Simulation summary

compound; system; method; remark; shift of the vacuum level from the unmodified surface (against the potential deep in the slab) [eV]
initially clean, siloxane-terminated α-quartz SiO₂(0001) surface after adsorption of 7.0 HBr molecules per nm²; lateral cell area of 1.44 nm²; r2SCAN+rVV10; a rebuilt layer, which a real surface needn't reach; 0.95
previously bare (111) facet of bixbyite-phase Y₂O₃ on which O atoms at an areal density of 6.2 nm⁻² have each been replaced with 2 Cl; lateral cell area of 1.94 nm²; r2SCAN+rVV10; a rebuilt layer, which a real surface needn't reach; 2.40
restructured bare (0001)-oriented beta-Si₃N₄ surface after exchanging 5.3 × 10¹⁴ N atoms/cm² for 3 F apiece; lateral cell area of 1.50 nm²; RPBE//r2SCAN+rVV10; a rebuilt layer, which a real surface needn't reach; 1.30
initially unpassivated, dimerized silicon (100) in the buckled p(2×2) structure, after taking up 1.7 HBr per nm² by adsorption; lateral cell area of 1.18 nm²; RPBE//r2SCAN+rVV10; r2SCAN+rVV10 missed its lab check on level shifts; 0.14
F-substituted fluorinated rutile SnO₂(110) (1.6 O/nm² replaced, 2 F per O, starting from 4.7 terminal and 4.7 bridge-bonded F/nm²); lateral cell area of 1.29 nm²; HSE06//r2SCAN+rVV10; "a rebuilt layer, which a real surface needn't reach; sensitive to the slab's thickness"; -0.41
GaN(0001) with 75% of the surface Ga atoms terminated by OH and 25% by H₂O, after replacement of 5.7 OH/nm² with Br; lateral cell area of 1.05 nm²; RPBE//r2SCAN+rVV10; "a rebuilt layer, which a real surface needn't reach; the polar slab has an unscreened field; the starting surface has a lower form"; 0.73
rearranged OH-terminated amorphous InGaZnO₄ with 1.7 OH/nm² replaced by Cl; lateral cell area of 1.16 nm²; r2SCAN+rVV10; one patch of a glass that a learned potential made; 0.64
AlN(10-10), with one OH on each top Al and one H on each top N, after replacing 2.2 OH per nm² by F; 0.93 nm² cell; HSE06//r2SCAN+rVV10; the starting surface has a lower form; 0.49
hydroxylated bixbyite In2O3(111), with 3.4 bridging OH per nm², after replacing 3.4 OH per nm² by Br; 1.78 nm² cell; rev-vdW-DF2//r2SCAN+rVV10; -; 1.49
initially clean anatase TiO₂(101) after substitution of 2.6 O atoms per nm², each by 2 Cl; lateral cell area of 1.16 nm²; RPBE//r2SCAN+rVV10; -; 0.95
O/Ge(100), coverage 3.1 O nm⁻², adsorbed on the clean p(2×2) buckled-dimer reconstruction; lateral cell area of 1.28 nm²; HSE06//r2SCAN+rVV10; "a rebuilt layer, which a real surface needn't reach; r2SCAN+rVV10 missed its lab check on level shifts"; 0.11
Si₀.₅Ge₀.₅(100)-(2×1), initially with one Cl on each dimer atom, in which 4.9 Cl per nm² have been swapped for F; lateral cell area of 1.23 nm²; RPBE//r2SCAN+rVV10; "a rebuilt layer, which a real surface needn't reach; one random arrangement of the alloy; r2SCAN+rVV10 missed its lab check on level shifts"; -0.16
HBr-covered MgO(100) (0.7 HBr/nm², initially bare); lateral cell area of 1.41 nm²; rev-vdW-DF2//r2SCAN+rVV10; -; 0.95
4H-SiC(0001), with one H on each top Si atom, after adsorbing 4.1 HCl per nm²; lateral cell area of 0.98 nm²; HSE06//r2SCAN+rVV10; "a rebuilt layer, which a real surface needn't reach; on the hexagonally stacked one of this polytype's two terraces; r2SCAN+rVV10 missed its lab check on level shifts"; 0.52
pristine monoclinic HfO₂(1̄11) slab after adding 6.9 HCl per nm² as adsorbate; lateral cell area of 1.31 nm²; rev-vdW-DF2//r2SCAN+rVV10; a rebuilt layer, which a real surface needn't reach; 1.30
initially bare wurtzite ZnO(101̄0) slab with 8.9 adsorbed HBr per nm²; lateral cell area of 1.34 nm²; HSE06//r2SCAN+rVV10; a rebuilt layer, which a real surface needn't reach; 1.50